compound  case  functional  remark  result
amorphous In-Ga-Zn oxide (In:Ga:Zn = 5:1:6)  In atom (bonded to 5 O; 3.42 Å from the defect) at an O vacancy with one H 2.7 Å away (charge -1; as H on metal; the missing O was bonded to 2 In and 2 Zn; the metals nearest to the vacant site are In at 1.7 Å, Zn at 1.9 Å, In at 2.0 Å, Zn at 2.7 Å and Ga at 3.6 Å)  r2SCAN meta-GGA  such values missed their lab check, which had only other elements; a learned potential made the glass; it may ionize in a larger cell; metals trap two of the electrons, and in HSE06 such forms are almost never as stable as charge +1  C_Q(¹¹⁵In) 184 MHz; quadrupolar asymmetry parameter η_Q 0.70
amorphous In-Ga-Zn oxide (In:Ga:Zn = 10:1:1)  In atom (with a share of the trapped electrons; neighbours O at 2.13, 2.14, 2.15 and 2.33 Å; nearest metal In at 2.74 Å; 4.39 Å from the defect) at interstitial H (charge -1; as a hydroxyl; nearest metals Ga at 2.4 Å, In at 2.6 Å, In at 2.7 Å, In at 2.7 Å and In at 3.2 Å)  HSE06 ΔSCF on r2SCAN geometries  not checked against measurements; a learned potential made the glass; metals trap two of the electrons, and in HSE06 such forms are almost never as stable as charge +1; includes a lasting rearrangement of the glass; without the cell's charged background, about 0.2 eV higher per unit of positive charge  core-electron binding energy shift ΔCEBE of In 3d from the In mean in the defect-free film -0.33 eV